optB86b-vdW gives a bilayer of MoSiGeN4 (N-Si-N-Mo-N-Ge-N from the bottom) on WSi2N4 sliding from AbBcBbA BaAcAaB to AbBcBbA CbBaBbC stacking (sites lettered from the bottom, anions in capitals, strained to a common lattice) (remark: not checked against measurements; this method probably binds layers somewhat too strongly) an interlayer binding energy (in AbBcBbA BaAcAaB stacking) of 29.97 meV/Å², a sliding barrier (out of AbBcBbA BaAcAaB stacking) of 43.44 meV per unit cell, a sliding barrier per area (out of AbBcBbA BaAcAaB stacking) of 5.844 meV/Å² and a sliding barrier (out of AbBcBbA CbBaBbC stacking) of 0.56 meV per unit cell.
LAK on r²SCAN geometries predicts that an O atom (bonded to 3 Ga; 3.99 Å from the defect) (the lower in coupling of 2 such) at interstitial H (charge +1; as a hydroxyl; nearest metals Ga at 2.3 Å, Ga at 2.4 Å, Ga at 2.5 Å, Ga at 2.6 Å and Ga at 3.4 Å) in amorphous ternary oxide containing gallium and zinc in a mole ratio of 5 to 1 (remark: such values missed their lab check; a learned potential made the glass; includes a lasting rearrangement of the glass) has a quadrupole coupling C_Q of ¹⁷O of 4.54 MHz.
HSE06 (partly with r²SCAN force constants) + T-matrix and Boltzmann transport gives W incorporated on the B sublattice (W_B) in zinc-blende BP (neutral, 1 unpaired electron, 1e20 defects/cm³) (remark: the same calculation in r2SCAN missed its lab check; leaves out scattering by the defect's spin or reorientation; rough, as its electronic state depends on the k-points; the force constants are rough) a reduction of the lattice thermal conductivity at 300 K of 79 % and an added thermal resistivity at 300 K of 7.0 m K/kW.
r²SCAN+rVV10 predicts that a free-standing (101) film of 6 cation layers cut from tetragonal (P42/nmc) ZrO2 (indexed on a 3.6 × 3.6 × 5.2 Å cell, with 2 H2O taken up on each face, doped with 2 Y for Zr and 1 O vacancy per 45 Å² cell, dopants in the outermost cation layer) (remark: this method missed its lab check) has a segregation energy from the film's middle (negative if favorable) of -0.660 eV per Y.
ωB97M-V/SMD//B3LYP-D4 gives aqueous H2O2/F⁻ oxidation of the Si-Ge bond in a SiH3-GeH3 cluster representing SiGe (3 further explicit waters, etchant at 1 mol/L, its parts already together, multistep oxidation) (remark: this method missed its lab check; the change with temperature is unreliable; ωB97M-V's barriers for Ge and SiGe are far above those from measured etch rates) a Gibbs energy barrier at 80 °C (largest rise from the reactants or any minimum reached first) of 111.9 kJ/mol and a log10 of the Eyring rate per bond in s⁻¹ (80 °C, 1 mol/L of preassociated etchant) of -3.7.
RPBE//rev-vdW-DF2 gives Co(CO)3(NO) adsorbed on the Cl-precovered (6.8 nm⁻²), Co/Si-terminated CoSi(100) surface (1.17 nm² cell) (remark: a rough estimate, and no saddle; the path's top lies elsewhere) an energy to press the molecule through the layer, relative to the gas of 2.61 eV.
rev-vdW-DF2 predicts that breakdown of RhCl(CO)* into RhCl* and CO* on an Rh(211) surface carrying a preadsorbed O layer of 15.0 atoms per nm² (1.07 nm² cell) (remark: this method missed its lab check on clean surfaces' barriers; the surface itself rearranges; the layer rearranges into a higher form than its reference, and a lower one may exist; an adsorbed state may be short-lived; the search may have missed a lower arrangement of the layer) has a reverse activation barrier from the separately adsorbed products of 1.76 eV.
r²SCAN on HSE06 geometries gives F on O's site next to interstitial H in θ-Al2O3 in C2/m (charge -1, spin 1/2, on the O site with 3 Al at a mean 1.83 Å, about C1 symmetry, nucleus: O with 3 Al at 1.76 to 1.79 Å, 1.76 Å from the atom with the most spin) (remark: this charge is never the stable one; in a test radical the isotropic part was over 25% off the all-electron value) an isotropic ¹⁷O hyperfine coupling a of -143 MHz and an axial ¹⁷O hyperfine coupling b (A∥ = a + 2b) of -10.7 MHz.
HISS + transition-state theory with a kT/h prefactor gives an Ga3≡N• dangling bond near the HfO2/GaN(0001) interface (1.2 Å into the GaN from interface 2, the N face, (000-1), of GaN against HfO2, total charge +1, reaction: among the atoms of N-H + H on an anion, a step that breaks N-H and O-H and forms N-H and O-H) (remark: one path at one site in one model; a more direct path may be much lower; not checked against measurements) a log10 of the zero-point-corrected forward rate per second (at 125 °C) of -3.6, a log10 of the zero-point-corrected forward rate per second (at 400 °C) of 3.4, a log10 of the zero-point-corrected reverse rate per second (at 125 °C) of -3.8 and a log10 of the zero-point-corrected reverse rate per second (at 400 °C) of 3.3.
r²SCAN+rVV10 predicts that a freestanding Hf0.5Zr0.5O2 membrane with (011) faces and 8 cation layers, derived from the polar oIII polymorph (Pca2_1) (polar axis c, Hf and Zr in alternate planes, at +1.5% biaxial strain, bare) (remark: not checked against measurements; it may have no barrier to the lower form; only metastable) has a mean cation Bader charge in cation layer 7 (counted from the polarization's positive face) of 2.66 e and a mean cation Bader charge in cation layer 8 (counted from the polarization's positive face) of 2.61 e.
harmonic transition-state theory on rev-vdW-DF2 gives SiH4* dissociation into SiH3* and H* on Si-terminated CoSi2(111) with 5.4 preadsorbed Co atoms per nm² (1.12 nm² cell) (remark: this method missed its lab check on clean surfaces' barriers; an adsorbed state may be short-lived; it may split as it lands; no saddle was found on the path) a log10 of the forward rate constant in s⁻¹ (200 °C) of 12.6, a log10 of the forward rate constant in s⁻¹ (300 °C) of 12.8 and a log10 of the forward rate constant in s⁻¹ (400 °C) of 13.0.
r²SCAN-D4//rev-vdW-DF2 gives solid Co(C10H16BN4)2 (C10H16BN4 has SMILES Cc1cc(C)n([BH2-]n2nc(C)cc2C)n1) (molecular crystal, space group P21/c, 4 formula units per primitive cell) (remark: the same calculation in rev-vdW-DF2 missed its lab check on differences between like compounds) a static sublimation energy (no vibrations) of 159.3 kJ/mol, a sublimation enthalpy at 298 K (estimated as the static energy minus 2RT) of 154.4 kJ/mol and a D4 dispersion part of the static sublimation energy of 104.6 kJ/mol.
r²SCAN gives interstitial H near the interface of HfO2/SiO2 on Si(110) (1.8 Å into the amorphous SiO2 from interface 1, the upper (110) face of Si against SiO2, bonded to 1 O at charge +1, bonded to 1 Hf + 1 Si at charge -1) (remark: one site in one model; shallow levels aren't counted; its depth differs with its charge) a stable charge with the Fermi level at the VBM of Si of 1 e and a stable charge with the Fermi level at the CBM of Si of -1 e.
r²SCAN predicts that the Si–vacancy complex (Si_Ga–V_Ga) in α-GaN (charge -2, C1 symmetry, local vibrational mode: the 3rd highest of 6 found about its light atoms, mainly a stretch of N-Si) (remark: the defect has a further local mode, which wasn't calculated; may lie within the host's longitudinal optical band) has a share of the mode's kinetic energy (on an N 1.80 Å from the defect's Si) of 0.34, a share of the mode's kinetic energy (on the defect's Si) of 0.13, a share of the mode's kinetic energy (on an N 1.79 Å from the defect's Si) of 0.08 and a share of the mode's kinetic energy (on a nearby N) of 0.06.
RPBE//rev-vdW-DF2 predicts that atomic H adsorbed on Al-terminated RuAl(100) precovered with 2.5 Me-amd per nm² (1.61 nm² cell, Me-amd: N,N'-dimethylacetamidinate) (remark: the same calculation in rev-vdW-DF2 missed its lab check on clean surfaces; the clean surface's cell may differ in width) has a change in adsorption energy from the clean surface (positive if weaker) of -0.07 eV.
rev-vdW-DF2 gives the reaction Cu(CH3C(O)CHC(CH2)O)(P(CH3)3)* → Cu(P(CH3)3)* + CH3C(O)CHC(CH2)O* on Al/Cu-terminated θ-CuAl2(101) (remark: the saddle has no imaginary mode on a rigid slab; DFT didn't follow the whole path; an earlier saddle may be higher) a Cu-O distance in the transition state (breaking bond) of 2.41 Å, a net Bader charge on the adsorbate in the transition state of -1.72 e and a zero-point correction to the forward barrier of -0.02 eV.
RPBE//rev-vdW-DF2 predicts that the reaction Ni(acac)2* → Ni(acac)* + acac* on Al-terminated Ni2Al3(10-11) (acac: acetylacetonate) has an activation barrier from the adsorbed reactant of 0.11 eV and an energy of the transition state relative to the gas-phase reactant of -2.94 eV.
HSE06-D3(BJ)//r²SCAN+rVV10 predicts that the etch step *OH + *OH → *O + H2O(g) (H2O forming from OH and a neighbouring OH; once the site has reacted with 2 HCl) on bare bixbyite In2O3(111) (1.78 nm² cell) (remark: not checked against measurements; the initial surface may have a lower form; the product is barely a minimum) has a reverse barrier (from the adsorbed products) of 0.02 eV.
HSE06 ΔSCF gives a Si atom (bonded to 2 Si at 2.35 to 2.59 Å and 2 Ge at 2.38 to 2.49 Å; 2.1 Å from the defect's centre; 3.5 Å into the Si0.5Ge0.5 from the interface) at a Ge vacancy (charge -2; 2.1 Å into the Si0.5Ge0.5 from the interface) in a stack of Si0.5Ge0.5 biaxially strained to match the underlying Si(001) substrate (remark: atoms' shifts narrowly missed their lab check; one small model of the interface; the frozen core made Si's shifts 12% too large in test molecules) a core-level Si 2p binding-energy shift (relative to the mean line inside the Si0.5Ge0.5 without the defect) of -0.68 eV.
RPBE on r²SCAN geometries predicts that Sn on N's site in TaN in P-62m (rich limits set by the pure elements or spontaneous vacancies, ignoring other compounds) (remark: not checked against measurements; may not be converged with the cell's size) has a solution energy (Ta-rich, Sn from bulk Sn) of 8.59 eV and a solution energy (N-rich, Sn from bulk Sn) of 10.56 eV.
r²SCAN predicts that an H atom (of a hydroxyl; nearest O at 0.968 and 2.61 Å; its O has Zn at 1.99 Å (which has 4 O), In at 2.35 Å (6 O), Zn at 2.42 Å (5 O)) at interstitial H (charge -1; as a hydroxyl; nearest metals Zn at 2.4 Å, Zn at 2.7 Å, Zn at 2.7 Å, In at 2.8 Å and In at 2.9 Å) in amorphous ternary oxide containing indium and zinc in a mole ratio of 1 to 3 (remark: such values missed their lab check, which had only other elements; a learned potential made the glass; it may ionize in a larger cell; metals trap two of the electrons, and in HSE06 such forms are almost never as stable as charge +1; includes a lasting rearrangement of the glass) has a quadrupole coupling C_Q of ²H of 0.301 MHz and a field-gradient asymmetry η of 0.03.
rev-vdW-DF2 predicts that an ordered monolayer of the thiol C11H24OS (R-SH → RS* + ½ H2, R = 11-hydroxyundecyl) on uncoated NiAl(110) substrate (4.33 molecules per nm², 1 per cell) (remark: this kind of calculation missed its lab check; such tilts were far too large) has a tilt of the tails from the surface normal of 44 degrees.
PBEsol on r²SCAN+rVV10 geometries predicts that a shorted capacitor of polar (Pca21) HfO2 (001) between Mo(110) electrodes (10 cation planes thick, bcc Mo strained to fit the film, abrupt single-domain model, polarization counted from cubic fluorite) (remark: the same calculation in r2SCAN+rVV10 missed its lab check; includes any change in the interface's bonding) has a change in the electron barrier on polarization switching (pointing away from the electrode minus toward it) of -0.42 eV.
r²SCAN predicts that an In atom (with a share of the trapped electrons; neighbours O at 2.15, 2.25, 2.31 and 2.31 Å; nearest metal In at 2.77 Å; 2.65 Å from the defect) at interstitial H (charge -1; as a hydroxyl; nearest metals In at 2.5 Å, Zn at 2.5 Å, In at 2.6 Å, In at 2.7 Å and In at 3.0 Å) in amorphous ternary oxide containing indium and zinc in a mole ratio of 2 to 1 (remark: a learned potential made the glass; it may ionize in a larger cell; metals trap two of the electrons, and in HSE06 such forms are almost never as stable as charge +1) has a gain of s electrons in the atom's sphere (relative to the same atom without the defect) of 0.14.
harmonic transition-state theory on rev-vdW-DF2 gives SiH2Cl2* → SiHCl2* + H* on Si-terminated tetragonal WSi2(112) with 14.5 preadsorbed Si atoms/nm² (1.24 nm² cell) (remark: this method missed its lab check on clean surfaces' barriers; the surface itself rearranges; the layer rearranges into a lower form than its reference; an adsorbed state may be short-lived; the search may have missed a lower arrangement of the layer) a log10 of the forward rate constant in s⁻¹ (200 °C) of 8.7, a log10 of the forward rate constant in s⁻¹ (300 °C) of 9.2 and a log10 of the forward rate constant in s⁻¹ (400 °C) of 9.6.
PBEsol predicts that the band of the antisymmetric deformation of CH3 bonded to N (mixed with the umbrella of CH3 bonded to N; the higher in wavenumber of 2 such; 2 modes per cell) at the reacting site before the step NMe2* → MeN=CH2* + H* (earlier: NMe2 is adsorbed alone) on adsorbate-free Ru(0001) (1.0 nm² cell) (remark: not checked against measurements) has an infrared intensity (per cell, field normal to the surface) of 2.3 km/mol.
r²SCAN+rVV10 gives aniline adsorbed on α-cristobalite SiO2(101) with 4.9 OCH3 per nm² (coverage 0.61 per nm², intact) (remark: at best metastable, as a reacted form is lower in r2SCAN+rVV10) a deformation energy of the surface of 0.10 eV, a deformation energy of the adsorbate of 0.01 eV, an interaction energy of the deformed adsorbate and surface of -0.75 eV and a nonlocal dispersion term of the adsorption energy of -0.31 eV.
PBEsol predicts that the band of the wag of NH2 bonded to Hf and Si (mixed with the skeletal bend at Si bonded to four N; the lower in wavenumber of 2 such; one mode per cell) at the reacting site after the step N-HfCl(NH2)2* + NH3 → N-Hf(NH2)3* + HCl (earlier: HfCl4 binds at N-H and loses Cl as HCl, then NH3 replaces the grafted group's Cl with NH2, releasing HCl (twice)) on β-Si3N4(0001) (NH2: 6.0 nm⁻², NH: 6.0 nm⁻²) (1.5 nm² cell) (remark: not checked against measurements; the product may have lower forms; less sure, as it couples to atoms that were held; rough, from few k-points) has an infrared intensity (per cell, summed over both in-plane directions) of 38 km/mol.
r²SCAN gives an O atom (bonded to 2 In, 1 Ga and 1 Zn; 2.63 Å from the defect) at an O vacancy (charge 0; the missing O was bonded to 2 In, 1 Ga and 1 Zn; nearest metals Ga at 1.4 Å, In at 2.0 Å, In at 2.2 Å, Zn at 2.6 Å and Ga at 3.2 Å) in amorphous In-Ga-Zn oxide (In:Ga:Zn = 3:1:1) (remark: not checked against measurements; a learned potential made the glass; it may ionize in a larger cell; with the core hole its sign may differ) an initial-state O 1s binding-energy shift (relative to its element's mean in the defect-free film) of 0.26 eV and an initial-state O 1s binding-energy shift (relative to the same atom without the defect) of -0.03 eV.
HISS + transition-state theory with a kT/h prefactor predicts that oxygen vacancy near the SiO2/Si(110) interface (2.6 Å into the amorphous SiO2 from interface 1, total charge 0, reaction: Si-Si + a free H atom → Si• + H-Si, or a bridge of H) (remark: one path at one site in one model; not checked against measurements) has a log10 of the zero-point-corrected forward rate per second (at 125 °C) of -11.3, a log10 of the zero-point-corrected forward rate per second (at 400 °C) of -1.2, a log10 of the zero-point-corrected reverse rate per second (at 125 °C) of -24.3 and a log10 of the zero-point-corrected reverse rate per second (at 400 °C) of -8.9.
optB86b-vdW gives a bilayer of H-WSTe (S-W-Te from the bottom) on H-WSTe (Te-W-S from the bottom) sliding from AbA BaB to AbA CbC stacking (sites lettered from the bottom, anions in capitals) (remark: not checked against measurements) a lattice constant (fixed at the lone layer's) of 3.343 Å.
r²SCAN+rVV10 predicts that a top Cu atom (originally bonded to 4 Cl) carrying 1 PEt3 on (001) facet of CuCl2 (1.67 nm² cell) (remark: a lower magnetic state may exist; a state may be metastable) has a Bader charge of the Cu atom of 0.83 e, a total Bader charge of the ligands of 0.48 e, an outward displacement of the Cu atom of 1.54 Å, a length of the Cu atom's shortest bond to the surface of 2.29 Å and a number of the Cu atom's remaining bonds to the surface of 4.